Simulation summary

Task: estimate the HSE06 result for monoclinic Cd₃S₄Se₂Zn₃ (C2).
Answer: E_f -0.8 eV atom⁻¹